Calculated properties

Q: What does r2SCAN give for S at the Σ7 (21-30)[0001] symmetric tilt grain boundary in hcp Ru (substituting for Ru 0.5 Å from the boundary plane, one solute atom per 0.61 nm²) (remark: this method missed its lab check)?
A: The E_seg relative to a substitutional site in bulk Ru (negative if bound) is -2.45 eV.